{"compound": "beta-Si3N4", "space_group": "P63/m", "system": "phosphorus-for-nitrogen substitution, N site, CN = 3 (Si), d_avg = 1.73 Å, M = 0 μB (q = +2), 1 μB (q = +1)", "method": "DD-r2SCAN", "remark": "one charge is never the lowest (negative U)", "configuration coordinate displacement ΔQ for the +2/+1 transition [amu^½ Å]": 3.85, "max. atomic displacement, +2/+1 [Å]": 0.58}
{"compound": "alpha-quartz SiO2", "space_group": "P3221", "system": "interstitial Pt, net spin 1 μB at charge +1 and 0 μB at charge 0", "method": "HISS", "configuration coordinate displacement ΔQ for the +1/0 transition [amu^½ Å]": 8.77, "max. atomic displacement, +1/0 [Å]": 0.41}
{"compound": "baddeleyite-type HfO2", "system": "tin-for-hafnium substitution, N↑ − N↓ equivalent to 1 μB at q = -1 and 0 μB at q = -2", "method": "HISS", "remark": "one charge is never the lowest (negative U)", "configuration coordinate displacement ΔQ for the -1/-2 transition [amu^½ Å]": 2.06, "max. atomic displacement, -1/-2 [Å]": 0.19}
{"compound": "Si-I", "system": "tin on a lattice site paired with a hydrogen interstitial defect, N↑ − N↓ equivalent to 0 μB at q = +1 and 1 μB at q = 0, higher-lying local minimum at q = 0", "method": "r2SCAN", "remark": "one charge is never the lowest (negative U)", "configuration coordinate displacement ΔQ for the +1/0 transition [amu^½ Å]": 1.47, "max. atomic displacement, +1/0 [Å]": 0.41}
{"compound": "alpha-GaN", "system": "tungsten interstitial defect, N↑ − N↓ equivalent to 1 μB at q = +5 and 0 μB at q = +4", "method": "DD-r2SCAN", "remark": "an unsure charge correction", "configuration coordinate displacement ΔQ for the +5/+4 transition [amu^½ Å]": 1.79, "max. atomic displacement, +5/+4 [Å]": 0.11}
{"compound": "4H-SiC", "space_group": "P63mc", "system": "titanium interstitial defect, N↑ − N↓ equivalent to 0 μB at q = +4 and 1 μB at q = +3", "method": "HISS", "remark": "an unsure charge correction", "configuration coordinate displacement ΔQ for the +4/+3 transition [amu^½ Å]": 1.22, "max. atomic displacement, +4/+3 [Å]": 0.13}
{"compound": "Ga1 In1 O4 Zn1", "space_group": "P2/m", "system": "technetium-for-gallium substitution, cation-ordered cell, M = 1 μB at charge +3, M = 2 μB at charge +2", "method": "DD-r2SCAN", "configuration coordinate displacement ΔQ for the +3/+2 transition [amu^½ Å]": 2.19, "max. atomic displacement, +3/+2 [Å]": 0.09}
{"compound": "α-Al2O3", "space_group": "R-3c", "system": "Fe on Al's site, net spin 4 μB at charge +1 and 5 μB at charge 0, in a metastable form at charge +1", "method": "r2SCAN", "configuration coordinate displacement ΔQ for the +1/0 transition [amu^½ Å]": 1.36, "max. atomic displacement, +1/0 [Å]": 0.13}